Computed values

According to r2SCAN meta-GGA, a (0001) slab of Ta₄Pt₂C₃ (tantalum platinum carbide) (space group No. 164) (slab: large) has a r²SCAN adsorption energy of F of 0.12 eV.

According to r2SCAN meta-GGA, the (01-13) surface of Hf6N7 (space group P-3m1) (slab: large) has a r²SCAN adsorption energy of F of -2.99 eV.

At the r2SCAN meta-GGA level, a (001)-oriented ZrSiS surface (space group No. 129) (slab: large) shows a r²SCAN adsorption energy of F of -0.53 eV.

According to r2SCAN meta-GGA, a (001) slab of NiCo₄Te₁₀ (nickel cobalt telluride) (space group No. 12) has a r²SCAN adsorption energy of F of 0.41 eV.

According to r2SCAN meta-GGA, a (110)-oriented Sn₃Zr₄GaTe₂Se₂ surface (space group No. 111) (slab: large) has a r²SCAN adsorption energy of F of -2.50 eV.

According to r2SCAN meta-GGA, the (501) surface of Cu5Sb4Te5 (space group Imm2) (slab: large) has a r²SCAN adsorption energy of F of -0.20 eV.

According to r2SCAN meta-GGA, the (213) surface of Nb5Si3 (space group I4/mcm) has a r²SCAN adsorption energy of F of -2.33 eV.

At the r2SCAN meta-GGA level, a (001) slab of Ti₂CuHg intermetallic (space group No. 99) (slab: large) shows a r²SCAN adsorption energy of F of 0.05 eV.